First-principles data

MgO [Fm-3m], N on O's site next to Na on Mg's site, charge +1, spin 1/2, about Cs symmetry, nucleus: Mg with 5 O at 1.93 to 2.15 Å and 1 N at 1.97 Å, 1.97 Å from the atom with the most spin by DD-PBE0 on HSE06 geometries (remark: this charge is never the stable one; the isotropic part lacks core polarization) => isotropic ²⁵Mg hyperfine coupling a 2.49 MHz, axial ²⁵Mg hyperfine coupling b (A∥ = a + 2b) -0.30 MHz